DFT results

At the PBEsol on HSE06 geometries level, Cu on Zn's site next to a vacancy of Zn in wurtzite ZnO (P63mc) (charge 0, spin 3/2, about C1 symmetry, nucleus: Zn with 4 O at 1.94 to 2.01 Å, 4.57 Å from the atom with the most spin) (remark: another electronic state than HSE06's; sensitive to the k-mesh; the isotropic part lacks core polarization) shows an isotropic hyperfine coupling constant of ⁶⁷Zn of -4.04 MHz and an axial hyperfine parameter b(⁶⁷Zn) (where A∥ = a + 2b) of -0.41 MHz.